At the HSE06@PBE level, MgCdSSe [No. 25] shows a calculated direct band gap of 2.406 eV.

At the GGA-PBE level, Al3PAs2 [No. 119] (remark: without LO-TO splitting) shows an ω_max(Γ) of 416 cm⁻¹.

At the GGA-PBE level, Zn4HfSnO8 [No. 10] shows a hole eff. mass (directional harmonic avg.) of 1.222 m0.

At the HSE level, Sc2GaN3 [No. 164] (-1.5% biaxial strain in the (0001) plane) shows a calculated direct band gap of 3.092 eV.